DFT results

HfZrSnSe6 in R3, sheet, 1 layer by r2SCAN+rVV10 => ionization potential 6.17 eV
orthorhombic Pb<sub>2</sub>CdSeTe<sub>2</sub>(100) in Imm2, 8.7 Å thick by vdW-DF2 => ionization potential 4.97 eV
monoclinic In<sub>5</sub>P<sub>2</sub>As<sub>2</sub>Sb(010) in Cm, 8.6 Å thick by PBEsol => ionization potential 4.96 eV
KHSe3 in P-1, (001) surface, 6.3 Å film by HSE06 => ionization potential 5.62 eV
CdBr2 in R-3m, sheet, 1 layer by MVS => ionization potential 7.99 eV
InAlBP3 in P3m1, (11-20) surface, 3.7 Å film by r2SCAN+D4 => ionization potential 5.78 eV
monoclinic MnZrS<sub>3</sub>(001) in P2<sub>1</sub>/m, 14.4 Å thick by r2SCAN => ionization potential 5.57 eV
tetragonal BeZnGe<sub>2</sub>As<sub>4</sub>(100) in I-4, 8.3 Å thick by HSE06 => ionization potential 5.30 eV